Crystal	Symmetry	Case	Theory	Remark	Result
anatase-type TiO2 with 1 Zn on the Ti sublattice and 1 Zn in interstitial positions per 8 formula units	-	stress-free P1 structure, lowest-energy arrangement identified, parent anatase axes, a ≤ b	PBEsol	not checked against measurements; includes local shifts around the defects	average Ti polar off-centering along a 0.023 Å; mean Ti polar displacement ⟨u_b⟩ 0.024 Å; avg. Ti polar shift ∥ c 0.016 Å
Cl-covered Si(110)	-	reaction GeH4(g) + Cl* → GeH3* + HCl(g) (exchange with a surface group; the two bonds swap partners) at a surface Si atom, 1.25 nm² cell	transition-state theory on r2SCAN+rVV10	not checked against measurements; includes the strain of a crowded layer	common logarithm of the barrier-crossing frequency per free site, in s⁻¹, from the gas at 1 Torr and 400 °C -23.1; common logarithm of the barrier-crossing frequency per free site, in s⁻¹, from the gas at 1 Torr and 600 °C -17.2; common logarithm of the barrier-crossing frequency per free site, in s⁻¹, from the gas at 1 Torr and 800 °C -13.4; common logarithm of the barrier-crossing frequency per free site, in s⁻¹, from the gas at 1 Torr and 1000 °C -10.8
amorphous In-Ga-Zn oxide (In:Ga:Zn = 1:4:1)	-	Ga atom (neighbours O at 1.83, 1.96, 1.98 and 2.05 Å; H at 1.67 Å; nearest metal Zn at 2.99 Å; 1.67 Å from the defect) at an O vacancy holding one H (charge -1; as H on metal; the missing O was bonded to 3 Ga; nearest metals Ga at 1.8 Å, Ga at 2.0 Å, Ga at 2.3 Å, In at 2.8 Å and Ga at 2.9 Å)	LAK ΔSCF on r2SCAN geometries	not checked against measurements; a learned potential made the glass; metals trap two of the electrons, and in HSE06 such forms are almost never as stable as charge +1; includes a lasting rearrangement of the glass; without the cell's charged background, about 0.2 eV higher per unit of positive charge	Ga 2p binding energy relative to the average for gallium in the defect-free film 0.37 eV
unpassivated, adsorbate-free Ge(001) surface, 2×1	-	reaction H2O(g) → OH* + H* (dissociative adsorption) at the two atoms of one dimer (bare Ge and bare Ge), surface supercell of 2.56 nm²	HSE06-D3(BJ)//r2SCAN+rVV10	not checked against measurements	pre-reaction adsorption energy, negative when bound -0.57 eV; reaction energy relative to the separated reactants -1.10 eV
c-[CCHCHCHCHCH]* + O* → c-[CCCHCHCHCH]* + OH* on Rh(111)	-	-	harmonic transition-state theory on r2SCAN+rVV10//rev-vdW-DF2	the same calculation in rev-vdW-DF2 missed its lab check on barriers; the slab's lower magnetic state isn't used	lg(k_f/s⁻¹) at 200 °C, site-normalised, unit coverages -2.8; lg(k_f/s⁻¹) at 300 °C, site-normalised, unit coverages 0.0; lg(k_f/s⁻¹) at 400 °C, site-normalised, unit coverages 2.0; lg(k_rev/s⁻¹) at 300 °C, site-normalised, unit coverages 5.1
tetragonal ordered Ge0.25Si0.75	P-4m2, No. 115	P atom occupying a Ge lattice site (PGe), ordered alloy	r2SCAN	may be far off, from a poor partition	Bader charge on P for defect charge state q = +1 -1.59 e
gas-phase reaction VPhCl3 → VCl3 + Ph	-	-	a collision-limit estimate on CCSD(T)//PBE0-D3(BJ)	not checked against measurements; the program warned about an electronic state	log₁₀ of the upper-bound high-pressure-limit rate coefficient in s⁻¹ at 200 °C -8.4; log₁₀ of the upper-bound high-pressure-limit rate coefficient in s⁻¹ at 300 °C -3.7; log₁₀ of the upper-bound high-pressure-limit rate coefficient in s⁻¹ at 400 °C -0.3
wurtzite gallium nitride	-	F–vacancy defect pair (FN–VGa), total magnetic moment 1 μB for q = 0 and 0 μB for q = -1	DD-r2SCAN	such values missed their lab check	emission linewidth at 0 K for electron capture by the 0 charge state 0.44 eV; free-to-bound emission linewidth at 0 K (hole capture in charge state -1) 0.38 eV
gas-phase dissociation ZrCpH2 → ZrCpH + H	-	-	ωB97M-V//ωB97X-D3(BJ)	not checked against measurements	energy required to break the bond at T = 0 K 3.03 eV
am-InGaZnO4	-	O atom (bonded to 1 In, 1 Ga and 2 Zn; 2.98 Å from the defect) at an O vacancy holding one H (charge -1; as H on metal; the missing O was bonded to 1 In and 3 Zn; nearest metals Zn at 1.7 Å, Zn at 1.9 Å, Zn at 2.6 Å, In at 3.1 Å and Ga at 3.3 Å)	LAK on r2SCAN geometries	such values missed their lab check; a learned potential made the glass; metals trap two of the electrons, and in HSE06 such forms are almost never as stable as charge +1	oxygen-17 quadrupolar coupling C_Q 2.67 MHz
O3 on a fluorinated bixbyite In2O3(111) slab with 3.4 F in bridging sites per nm²	-	not dissociated, surface concentration 0.56E14 cm-2	ωB97M-V//r2SCAN+rVV10	not checked against measurements	adsorbate binding energy E_b (more negative = stronger binding) -0.47 eV
polar orthorhombic (Pca21) HfO2 with Sm on 18.8% of the cation sites and compensating vacancies on 4.69% of the O sites	-	stress-free, one quasi-random Hf26Sm6O61 cell, single domain, axis 1 the long one and 3 along the polarization as counted from fluorite	PBEsol	not checked against measurements; the polar phase is strongly distorted	d33 piezoelectric coefficient -1.6 pm/V; d31 piezoelectric coefficient 0.0 pm/V; d32 piezoelectric coefficient -0.4 pm/V; d15 piezoelectric coefficient 2.7 pm/V; d24 piezoelectric coefficient 8.5 pm/V; effective piezoelectric coefficient d33,f of a clamped film along c -1.55 pm/V
gaseous tBuOH⁺	-	doublet, cation of: tert-butanol	ωB97X-D3(BJ)	-	Hirshfeld-integrated spin density on the C atom without attached H 0.16; unpaired spin population on the OH group from Hirshfeld analysis 0.31
GB diffusion of P in the Σ5 (310)[001] symmetric tilt GB of fcc Cu	-	-	r2SCAN	this method missed its lab check; may depend on the cell's width	Q ∥ [1-30] (incl. any defect formation) 1.45 eV; activation energy in the easiest direction minus the bulk value -0.87 eV; ΔQ + E_seg for the direction of lowest activation energy, with ΔQ = Q_gb − Q_bulk -1.64 eV
SiF2 on trimethylsilylated α-cristobalite SiO2(101) (2.4 OSiMe3 and 2.4 OH per nm²)	-	not dissociated, surface concentration 0.61E14 cm-2	r2SCAN+rVV10	distant slab atoms move, so it may depend on the cell's size; one of several forms of this termination; at best metastable, as a reacted form is lower in r2SCAN+rVV10	substrate deformation energy E_def,sub 0.24 eV; adsorbate deformation energy 0.04 eV; interaction energy of the strained adsorbate and surface in the distortion/interaction analysis -1.01 eV; non-local van der Waals contribution to the adsorption energy -0.26 eV; adsorption-induced change in zero-point energy 0.04 eV; highest harmonic wavenumber of the adsorbate 795 cm-1
Mo(110) (clean surface)	-	reaction [C4H9S]* + TaCl5 → Cl* + [C4H9S]TaCl4* at a full inhibitor layer of butanethiol (bound by BuSH → C4H9S* + ½ H2; 5.9 per nm²), less one molecule per cell,, supercell area of 1.54 nm²	rev-vdW-DF2//r2SCAN+rVV10	not checked against measurements; other bonds change too	reaction energy from the separated reactants to the adsorbed products -1.76 eV